Calculated properties

Compound & Space group & Theory & Lowest optical phonon frequency at Γ (imaginary shown as negative) [cm-1] \\
\hline
tetragonal Sb2InSn & P4/mmm & DFT-PBEsol & 16.74 \\
TaTi2SiC4 & P3m1 & PET-OMat-S (machine-learned potential) & 93.59 \\